{"compound": "In4N3P", "space_group": "No. 156", "system": "neutral indium vacancy (site 2 of 4), calculated in a cell of 32 atoms", "method": "LDA", "density of states within about 0.4 eV of the Fermi level [states/eV per atom]": 0.244}
{"compound": "Sc5As4Se", "space_group": "No. 87", "method": "PET-OMat-S (machine-learned potential)", "elastic constant C44 [GPa]": 39.11, "Poisson's ratio (Hill average)": 0.239, "longitudinal speed of sound in a polycrystal [km/s]": 5.616, "transverse speed of sound in a polycrystal [km/s]": 3.288, "elastic Debye temperature [K]": 395.6}
{"compound": "Zn3PdY3Ge2", "space_group": "No. 189", "system": "(10-10) surface plane, slab thickness = 5.9 Å", "method": "r2SCAN+D3(BJ)", "surface energy [J/m2]": 1.7}
{"compound": "Hf2RuSi2", "space_group": "C2/m", "system": "(010) surface, 6.0 Å film", "method": "optB88-vdW", "remark": "doubtful: it includes the strain energy of another functional's geometry", "surface energy [J/m2]": 2.5}
{"compound": "AuTi4C2As", "space_group": "No. 187", "system": "neutral arsenic antisite on the gold site, calculated in a cell of 32 atoms", "method": "OFR2", "density of states within about 0.4 eV of the Fermi level [states/eV per atom]": 0.629}
{"compound": "Cd2Ba2Se3SO16", "space_group": "No. 1", "method": "HSE06", "remark": "doubtful: it includes the strain energy of another functional's geometry", "energy of mixing from BaCdS2O8 and BaCdSe2O8 in the R-3 structure [meV/atom]": 1.932}
{"compound": "vanadium monoxide (VO)", "space_group": "No. 166", "system": "(11-20) surface plane, slab thickness = 6.6 Å", "method": "PBEsol", "remark": "doubtful", "work function [eV]": 3.7}
{"compound": "MnTiO4", "space_group": "No. 119", "system": "(100) surface plane, slab thickness = 7.4 Å", "method": "vdW-DF-C09", "largest spin moment on one atom [μB]": 2.617}
{"compound": "wolframite indium tantalate", "space_group": "No. 13", "system": "substitutional germanium impurity at the indium site, sublattice concentration 1/4", "method": "r2SCAN", "net spin moment of the cell [μB]": 1, "largest spin moment on one atom [μB]": 0.244}
{"compound": "Al3InP2Sb2", "space_group": "No. 156", "system": "(11-20) surface plane, slab thickness = 6.3 Å", "method": "PBEsol", "calculated smallest direct gap [eV]": 0.597}
{"compound": "RhScGe", "space_group": "No. 62", "system": "(010) surface plane, slab thickness = 6.2 Å", "method": "PBEsol", "surface energy [J/m2]": 1.9}
{"compound": "BiSnSe", "space_group": "No. 156", "method": "BEEF-vdW", "calculated gap between filled and empty levels [eV]": 0.113}
{"compound": "triclinic hilgardite (Ca2H2B5O10Cl)", "space_group": "No. 1", "system": "neutral hydrogen vacancy (site 1 of 2), calculated in a cell of 40 atoms", "method": "LAK", "calculated widest gap near the Fermi level [eV]": 4.723, "calculated gap between filled and empty levels [eV]": 0.883}
{"compound": "Bi2PtSe", "space_group": "No. 166", "system": "(11-20) surface plane, slab thickness = 5.9 Å", "method": "PBEsol", "work function [eV]": 4.5}
{"compound": "Y6In2CO", "space_group": "Fm-3m", "system": "S substituting for O, 1 in 4", "method": "r2SCAN", "density of states within about 0.4 eV of the Fermi level [states/eV per atom]": 0.407}
{"compound": "BiSbAs2", "space_group": "Pm", "system": "neutral Sb-on-Bi antisite, 32-atom cell", "method": "HSE06", "density of states within about 0.4 eV of the Fermi level [states/eV per atom]": 0.103}
{"compound": "Ga2GeO5", "space_group": "C2/c", "method": "r2SCAN", "bulk modulus [GPa]": 177}
{"compound": "CrCsTe2", "space_group": "No. 166", "system": "(11-20) surface plane, slab thickness = 4.1 Å", "method": "r2SCAN+rVV10", "largest spin moment on one atom [μB]": 3.412}
{"compound": "inverse Heusler CoMn2Sb", "system": "(110) surface plane, slab thickness = 4.2 Å", "method": "r2SCAN", "work function [eV]": 4.2}
{"compound": "Ni10Mg2As3P", "space_group": "No. 5", "method": "PET-OMat-S (machine-learned potential)", "energy of formation [eV/atom]": -0.3}
{"compound": "Hg3Sr", "space_group": "No. 194", "system": "substitutional barium impurity at the strontium site, sublattice concentration 1/6", "method": "HSE06", "remark": "doubtful: it includes the strain energy of another functional's geometry", "substitution energy [eV]": -0.1}
{"compound": "ZnCaBaAs2", "space_group": "No. 36", "system": "(010) surface plane, slab thickness = 8.5 Å", "method": "HSE06", "electron affinity [eV]": 1.5}
{"compound": "rock-salt indium monotelluride", "method": "MS-B86bl", "density of states within about 0.4 eV of the Fermi level [states/eV per atom]": 0.439}
{"compound": "In5P2AsSb2", "space_group": "No. 8", "system": "substitutional silicon impurity at the phosphorus site, sublattice concentration 1/6", "method": "PBEsol", "calculated gap between filled and empty levels [eV]": 0.000}
{"compound": "GaZnIr2", "space_group": "No. 225", "method": "r2SCAN", "lattice constant a [Å]": 6.017}
{"compound": "TlNa2PS4", "space_group": "No. 121", "system": "(100) surface plane, slab thickness = 7.0 Å", "method": "HISS+SOC", "electron affinity [eV]": 3.3}
{"compound": "La2PtAs2", "space_group": "P63/mmc", "method": "GAM", "remark": "doubtful: it includes the strain energy of another functional's geometry", "energy of formation [eV/atom]": -1.0}
{"compound": "In2Pd4Mg3", "space_group": "No. 164", "system": "substitutional gallium impurity at the indium site, sublattice concentration 1/8", "method": "HSE06", "substitution energy [eV]": -0.1}
{"compound": "ZnSb2", "space_group": "No. 96", "system": "substitutional cadmium impurity at the zinc site, sublattice concentration 1/8", "method": "HSE12", "calculated widest gap near the Fermi level [eV]": 1.386, "calculated gap between filled and empty levels [eV]": 1.386}
{"compound": "Ta2PdTe6", "space_group": "No. 12", "method": "HSE06", "density of states within about 0.4 eV of the Fermi level [states/eV per atom]": 0.182}
{"compound": "Pb3Sn3O8", "space_group": "No. 6", "method": "r2SCAN", "density [g/cm³]": 7.620, "mean distance to the nearest neighbour [Å]": 2.195, "lattice constant a [Å]": 7.258, "lattice constant b [Å]": 3.420, "lattice constant c [Å]": 9.710, "β of the conventional cell [°]": 91.03}
{"compound": "AuPdCa2", "space_group": "No. 225", "system": "(110) surface plane, slab thickness = 12.5 Å", "method": "HSE06", "work function [eV]": 2.8}